Q: What does HISS give for Ge-for-Ga substitution with extra H near the interface of a-SiO2 capping a-InGaZnO4 (model 2) (depth in a-InGaZnO4 = 4.1 Å, relative to interface 1) (remark: one site in one model; not checked against measurements)?
A: The binding energy (positive if bound) relative to a free H atom (Fermi level at the VBM of amorphous InGaZnO4) is 5.79 eV, the binding energy (positive if bound) relative to a free H atom (Fermi level at mid-gap of amorphous InGaZnO4) is 4.01 eV and the binding energy (positive if bound) relative to a free H atom (Fermi level at the CBM of amorphous InGaZnO4) is 2.23 eV.

Q: What does r2SCAN give for defect complex of an oxygen vacancy and an added hydrogen atom near the a-Al2O3/a-InGaZnO4 heterointerface (depth in a-Al2O3 = 1.2 Å, relative to interface 1) (remark: one site in one model; includes a wider rearrangement of the stack; the passivant doesn't stay bonded at the defect; not checked against measurements)?
A: The binding energy (positive if bound) relative to a free H atom (charge +1 before and after) is 3.45 eV.